Task: estimate the r2SCAN+rVV10 result for the (100) face of rock-salt magnesium sulfide.
Answer: surface energy 0.63 J/m2

Task: estimate the DFT-r2SCAN result for the (11-21) surface of Zn3GaO3N in P3m1 (remark: may be polar).
Answer: surface energy 1.65 J/m2

Task: estimate the DFT-r2SCAN result for the (11-1) face of ordered Tl3Te1.5S0.5 in P2_1/c.
Answer: surface energy 0.14 J/m2

Task: estimate the DFT-r2SCAN result for the (21-30) face of Al3Ag2Ba in P6/mmm (remark: perhaps lowered by a distortion).
Answer: surface energy 0.87 J/m2